Calculated properties

rhombohedral Ca2Cu3Zn14 [R-3m, No. 166], spin-orbit: if heavy by r²SCAN => phonon-limited resistivity at 300 K along the most conductive direction (r2SCAN, with any spin-orbit correction) 14.50 uOhm cm, r2SCAN electrical resistivity anisotropy ratio (max/min, including any SOC correction) 1.19, Ziman resistivity ρe-ph at T = 77 K (r²SCAN plus SOC correction, if any) 2.80 uOhm cm, r2SCAN phonon-limited temperature coefficient of resistivity α at 300 K with any correction for spin-orbit coupling 0.355 % per K, electron Drude lifetime τD at T = 300 K from r2SCAN, with spin–orbit correction if any 12.1 fs, Drude plasma frequency from r2SCAN, SOC-corrected where applicable 4.98 eV
tetragonal Mg2InH2 [I4/mmm, No. 139], spin-orbit: if heavy by r²SCAN => phonon-limited resistivity at 300 K along the most conductive direction (r2SCAN, with any spin-orbit correction) 6.68 uOhm cm, r2SCAN electrical resistivity anisotropy ratio (max/min, including any SOC correction) 7.23, Ziman resistivity ρe-ph at T = 77 K (r²SCAN plus SOC correction, if any) 1.73 uOhm cm, r2SCAN phonon-limited temperature coefficient of resistivity α at 300 K with any correction for spin-orbit coupling 0.378 % per K, electron Drude lifetime τD at T = 300 K from r2SCAN, with spin–orbit correction if any 12.4 fs, Drude plasma frequency from r2SCAN, SOC-corrected where applicable 6.48 eV
orthorhombic Zr2O [Pnnm, No. 58], spin-orbit: if heavy by r²SCAN => phonon-limited resistivity at 300 K along the most conductive direction (r2SCAN, with any spin-orbit correction) 26.66 uOhm cm, r2SCAN electrical resistivity anisotropy ratio (max/min, including any SOC correction) 1.80, ρph(77 K) from Ziman's resistivity formula 3.99 uOhm cm, r2SCAN phonon-limited temperature coefficient of resistivity α at 300 K with any correction for spin-orbit coupling 0.391 % per K, electron Drude lifetime τD at T = 300 K from r2SCAN, with spin–orbit correction if any 14.0 fs, Drude plasma frequency from r2SCAN, SOC-corrected where applicable 3.16 eV
cubic Ti4CN3 [Pm-3m, No. 221] by r²SCAN => phonon-limited resistivity at 300 K along the most conductive direction (r2SCAN, with any spin-orbit correction) 17.27 uOhm cm